DFT results

the reaction Cu(hfac)2* + H* → Cu(hfac)* + Hhfac* on Al/Cu-terminated η2-CuAl(001) (axes b < c < a) (Hhfac: hexafluoroacetylacetone (enol), hfac: hexafluoroacetylacetonate) was studied in RPBE//rev-vdW-DF2 (remark: this method puts whole depositions too far uphill), where its energy of reaction with all species adsorbed separately equals -0.93 eV.
Within rev-vdW-DF2, the reaction CH3OH* → CH3O* + H* on Mo(110) precovered with 5.3 Cl per nm² (1.12 nm² cell) (remark: not checked against measurements) is found to have an energy of reaction with all species adsorbed separately of -1.20 eV.
Within RPBE//rev-vdW-DF2, Si$_{2}$H$_{6}$(ads) → SiH$_{3}$SiH$_{2}$(ads) + H(ads) on Rh(211) with 1.7 nm⁻² of preadsorbed hexafluoroacetylacetonate (1.78 nm² cell, hfac: hexafluoroacetylacetonate) (remark: not checked against measurements; an adsorbed state may be short-lived; only a state on top of the layer, and a chemisorbed one may have been missed; it may split as it lands; the layer rearranges into a higher form than its reference, and a lower one may exist; an adsorbate has partly split; the layer has a lower arrangement that the search missed; the search may have missed a lower arrangement of the layer) is found to have an energy of reaction with all species adsorbed separately of -2.08 eV.
The reaction O-H* + O-Fe(C5H5)* → (O)2Fe* + CpH (later ligand exchange; following O-H* + FeCp2 → O-Fe(C5H5)* + CpH; the grafted Fe is bonded to one O and one OH of the surface) on amorphous SiO2 with 4.1 OH per nm² (1.45 nm² cell) was studied in r²SCAN+rVV10 (remark: not checked against measurements; may be largely strain; one patch of a glass that a learned potential made; the path was followed in a higher electronic state), where its ΔE$_{rxn}$ (adsorbed products, before desorption) equals -0.19 eV and its desorption energy of the gas-phase product equals 1.55 eV.
the CH$_{3}$O–H bond-breaking step CH$_{3}$OH* → CH$_{3}$O* + H* on Al-terminated D023-ZrAl$_{3}$(110) was studied in RPBE//rev-vdW-DF2 (remark: not checked against measurements), where its energy of reaction with all species adsorbed separately equals -1.14 eV.
Within r²SCAN+rVV10//rev-vdW-DF2, the reaction Ni(CH3CH(CH3)NCHCHNC(CH3)CH3)* → Ni* + CH3CH(CH3)NCHCHNC(CH3)CH3* on Al-terminated Ni2Al3(10-11) (remark: this method puts whole depositions too far uphill) is found to have an energy of reaction with all species adsorbed separately of -0.21 eV.
the reaction Ti(cyclo[CCHCHCHCH])(CH3)2(Cp)* → Ti(CH3)2(Cp)* + cyclo[CCHCHCHCH]* on Si/Ti-terminated C54-TiSi2(131) (axes a < b < c) was studied in rev-vdW-DF2 (remark: this method puts whole depositions too far uphill; an adsorbate's ring lies on the surface, and has nearly left its metal), where its energy of reaction with all species adsorbed separately equals -2.05 eV.
Within r²SCAN+rVV10//rev-vdW-DF2, the reaction AlH3(N(CH3)3)* → AlH3* + N(CH3)3* on Al/Cu-terminated θ-CuAl2(101) (remark: this method puts whole depositions too far uphill; a bond is so stretched that an adsorbate may be little more than its pieces) is found to have an energy of reaction with all species adsorbed separately of -0.08 eV.
Within optB88-vdW//rev-vdW-DF2, the reaction NiCp(NO)* + H* → Ni(NO)* + CpH* on Al-terminated NiAl(100) (remark: this method puts whole depositions too far uphill; an adsorbate's ring lies on the surface, and has nearly left its metal) is found to have an energy of reaction with all species adsorbed separately of -0.14 eV.
The reaction Si-H + NH3 → Si-NH2 + H2 of one molecule with one Si-H bond in amorphous H$_{12}$Si$_{108}$ (a-Si:H, 10 at.% H) (Si–H bond of 1.51 Å selected to give a low product energy, with 1 H and 3 Si around the attacked Si and 1 Si on the leaving H) was studied in PBE0-D3(BJ) on r²SCAN+rVV10 geometries (remark: the same calculation in r2SCAN+rVV10 missed its lab check on reaction energies; a learned potential made the glass; some cells of the glass have a lower form), where its reaction energy E$_{rxn}$ (w.r.t. the isolated molecule and bare glass, by-product outgassed, negative if downhill) equals -0.45 eV.
Within optB88-vdW//rev-vdW-DF2, the reaction CH3OH* → CH3O* + H* on Ru(0001) precovered with 1.3 hfac per nm² (1.59 nm² cell, hfac: hexafluoroacetylacetonate) (remark: not checked against measurements) is found to have an energy of reaction with all species adsorbed separately of -0.41 eV.
Within RPBE//r²SCAN+rVV10, the etch step (*Ge)GeBr3 + Br(g) → *Ge• + GeBr4(g) (Br• breaking the last Ge-Ge back bond; once the site has reacted with 2 HBr) on Ge(100)-(2×1), with one H on each dimer atom (1.28 nm² cell) (remark: not checked against measurements; a structure isn't fully relaxed; without the halogen atom's spin-orbit coupling) is found to have a ΔE (separated reactants → separated products) of -2.13 eV.
bond cleavage in adsorbed SiF$_{2}$I yielding SiF$_{2}$* + I* on the Mo/Si termination of tetragonal MoSi$_{2}$(110) was studied in r²SCAN+rVV10//rev-vdW-DF2 (remark: not checked against measurements), where its energy of reaction with all species adsorbed separately equals 0.19 eV.
The reaction O-Sn(NMe2)3* + O → O-Sn(NMe2)2(NMeCH2)* + OH (hydrogen abstraction by a radical; following O-H* + Sn(NMe2)4 → O-Sn(NMe2)3* + HNMe2; the grafted Sn is bonded to one O and one OH of the surface) on hydroxylated rutile SnO$_{2}$(110) with 4.7 terminal OH and 4.7 μ-OH per nm² (slab model with a 1.29 nm² lateral cell) was studied in RPBE//r²SCAN+rVV10 (remark: not checked against measurements; sensitive to the slab's thickness; the starting surface has a lower form), where its energy of the separated products relative to the separated reactants equals -2.71 eV.
Within r²SCAN+rVV10, the etch step (*Si)Ge(OH)3 + H(g) → *Si• + GeH(OH)3(g) (H• breaking the last Ge-Si back bond, from the Ge side) on Si(111) with a single hydrogen atom chemisorbed on each first-layer silicon atom (simulation box with 1.15 nm² in-plane area) (remark: not checked against measurements) is found to have a ΔE$_{rxn}$ with reactants and products at infinite separation of -0.65 eV, a ΔE (separated reactants → adsorbed products) of -0.97 eV and a desorption energy E$_{des}$ of the volatile product of 0.31 eV.
Within rev-vdW-DF2//r²SCAN+rVV10, the reaction O-H* + InMe3 → O-InMe2* + CH4 (first ligand exchange) on hydroxylated monoclinic ZrO$_{2}$($\bar{1}$11) with 2.3 singly coordinated (terminal) OH, 2.3 bridging OH and 2.3 H$_{2}$O per nm² (slab model with a 1.33 nm² lateral cell) (remark: not checked against measurements) is found to have an energy of the separated products relative to the separated reactants of -1.98 eV, a ΔE$_{rxn}$ from the separated reactants to the adsorbed products, prior to desorption of -2.14 eV and a desorption energy of the gas-phase product of 0.16 eV.
Within optB88-vdW//rev-vdW-DF2, the CH$_{3}$CH + O → CH$_{3}$C + OH reaction with all species adsorbed on Pt(111) (remark: not checked against measurements) is found to have an energy of reaction with all species adsorbed separately of -0.75 eV.
Within RPBE//rev-vdW-DF2, the reaction Sc(Me-amd)(Cp)* → Sc(Me-amd)* + (Cp)* on Sc/Si-terminated ScSi(010) (axes c < a < b) (Me-amd: N,N'-dimethylacetamidinate) (remark: this method puts whole depositions too far uphill) is found to have an energy of reaction with all species adsorbed separately of 1.04 eV.
Within r²SCAN+rVV10//rev-vdW-DF2, the reaction Ir(acac)* → Ir* + acac* on Ir(100) (acac: acetylacetonate) (remark: this method puts whole depositions too far uphill) is found to have an energy of reaction with all species adsorbed separately of 0.13 eV.
The reaction NMe2* + H* → HNMe2 (ligand's removal by adsorbed hydrogen; following HNMe2 → NMe2* + H*) on unpassivated Cu(111) surface (slab model with a 0.88 nm² lateral cell) was studied in RPBE//r²SCAN+rVV10 (remark: not checked against measurements), where its energy change of reaction, final state = separated products equals -1.00 eV, its ΔE$_{rxn}$ (adsorbed products, before desorption) equals -1.02 eV and its desorption energy of the gas-phase product equals 0.02 eV.
the reaction SiH3Cl* → SiH3* + Cl* on Ni/Si-terminated NiSi(111) precovered with 1.7 CH2CHCH2 per nm² (1.16 nm² cell) was studied in RPBE//rev-vdW-DF2 (remark: not checked against measurements), where its energy of reaction with all species adsorbed separately equals -1.32 eV.
Within rev-vdW-DF2 on r²SCAN+rVV10 geometries, the reaction Al-O + HCl → Al-Cl + H-O of one molecule with one Al-O bond in amorphous LaAlO3 (at one 1.74 Å bond picked for a low transition state and for a low product, with the attacked Al bonded to 4 O, and the leaving O to 2 Al and 1 La at angles of 121° and 143° to the bond) (remark: the same calculation in r2SCAN+rVV10 missed its lab check on reaction energies; a learned potential made the glass; other bonds change too; the search is unsure in glasses with a metal; the molecule splits at another bond first; the attacked bond doesn't fully break) is found to have an E(product) − E(empty glass) − E(free molecule) of -1.36 eV.
Within RPBE//rev-vdW-DF2, the fragmentation SiH$_{3}$OCH$_{3}$(a) → CH$_{3}$O(a) + SiH$_{3}$(a) on (210)-oriented HfSi with silicon termination (axis convention b < c < a) (remark: not checked against measurements) is found to have an energy of reaction with all species adsorbed separately of -0.32 eV.
Within RPBE//rev-vdW-DF2, the loss of one Cl atom from adsorbed SiH$_{2}$Cl$_{2}$ to the Co/Si-terminated CoSi$_{2}$(110) surface, leaving SiH$_{2}$Cl* and Cl* (remark: not checked against measurements) is found to have an energy of reaction with all species adsorbed separately of -0.64 eV.
Within r²SCAN+rVV10//rev-vdW-DF2, the reaction Hf(CH3O)(MeCp)2(NH)* → Hf(CH3OH)(MeCp)2N* on Hf/N-terminated HfN(100) (remark: this method puts whole depositions too far uphill) is found to have an energy of reaction with all species adsorbed separately of 1.94 eV.
Within HSE06-D3(BJ)//r²SCAN+rVV10, the etch step (*Sb)2GaF → the surface without it + GaF(g) (GaF leaving; once the site has reacted with 1 HF) on clean (110) surface of GaSb (periodic surface cell, 1.58 nm² in area) (remark: not checked against measurements; it's only for a move to another site) is found to have a surface reaction energy before product desorption of 0.58 eV.
The reaction Si-Si + HBr → Si-Br + H-Si of one molecule with one Si-Si bond in hydrogenated a-SiC containing 42 atom % H (Si$_{40}$C$_{44}$H$_{60}$ supercell) (3-bond average, typical sites) was studied in r²SCAN+rVV10 (remark: this method missed its lab check on reaction energies; the glass is a bond-switching model; many such bonds gave no path), where its E(product) − E(empty glass) − E(free molecule) equals 0.53 eV.
the reaction Ta((CH3)3CN)(N(CH3)2)2(NH)* → Ta((CH3)3CN)(N(CH3)2)(NH)* + N(CH3)2* on N-terminated ε-TaN(10-11) was studied in optB88-vdW//rev-vdW-DF2 (remark: this method puts whole depositions too far uphill), where its energy of reaction with all species adsorbed separately equals -1.32 eV.
Within r²SCAN on r²SCAN+rVV10 geometries, the reaction Ta-N + H2S → Ta-SH + H-N of one molecule with one Ta-N bond in Ta$_{3}$N$_{5}$ (amorphous) (at one 2.01 Å bond picked for a low transition state and as typical, with the attacked Ta bonded to 5 N, and the leaving N to 3 Ta at angles of 101° and 141° to the bond) (remark: the same calculation in r2SCAN+rVV10 missed its lab check on reaction energies; a learned potential made the glass; other bonds change too; the search is unsure in glasses with a metal; the molecule falls apart with no barrier; the attacked bond doesn't fully break; includes a lasting rearrangement of the glass) is found to have an E(product) − E(empty glass) − E(free molecule) of 0.56 eV.
the reaction NH3* + I* → NH2* + HI* on Si-terminated Mo5Si3(110) was studied in RPBE//rev-vdW-DF2 (remark: not checked against measurements), where its energy of reaction with all species adsorbed separately equals 1.23 eV.
Within optB88-vdW//rev-vdW-DF2, the decomposition of adsorbed Al(acac)(CH$_{3}$)$_{2}$ to adsorbed Al(CH$_{3}$)$_{2}$ and an adsorbed acetylacetonate ligand on the Al/Ru-terminated (110) surface of RuAl (acac: acetylacetonate) (remark: this method puts whole depositions too far uphill) is found to have an energy of reaction with all species adsorbed separately of 0.69 eV.
The reaction Ti-O + HBr → Ti-Br + H-O of one molecule with one Ti-O bond in TiO$_{2}$ (amorphous) (at a typical Ti–O–Ti linkage of 155°, breaking bond 1.77 Å, target Ti bonded to 6 O, leaving O to 2 Ti) was studied in r²SCAN on r²SCAN+rVV10 geometries (remark: the same calculation in r2SCAN+rVV10 missed its lab check on reaction energies; a learned potential made the glass; other bonds change too; the search is unsure in glasses with a metal; the molecule splits at another bond first; the attacked bond doesn't fully break), where its E(product) − E(empty glass) − E(free molecule) equals 2.20 eV.